Calculated properties

Formula	Space group	Method	Calculated minimum direct energy gap [eV]
Cd3Zn4SSe6	Cm	GLLB-SC	1.746